First-principles data

Crystal & Space group & System & Theory & Result \\
\hline
CH4 (methane) & I-43m & at 1 GPa & r2SCAN+D3(BJ) & lowest optical phonon at the zone centre (negative if imaginary) 238.4 cm⁻¹ \\
CuAu-ordered copper indium sulfide & P-4m2 & +2% biaxial strain in the (100) plane & GGA-PBEsol & lowest optical phonon at the zone centre (negative if imaginary) 67.42 cm⁻¹ \\
CdHg2Te3 & P3m1 & - & GGA-PBEsol & lowest optical phonon at the zone centre (negative if imaginary) 20.03 cm⁻¹; mean lattice thermal conductivity at 300 K 1.863 W/(m K); lattice thermal conductivity across the c axis at 300 K 1.896 W/(m K); lattice thermal conductivity along the c axis at 300 K 1.798 W/(m K); mean lattice thermal conductivity at 300 K with a single isotope of each element 1.872 W/(m K) \\
CdZn4Se4Te & Imm2 & at 2 GPa & HSE & lowest optical phonon at the zone centre (negative if imaginary) 35.42 cm⁻¹ \\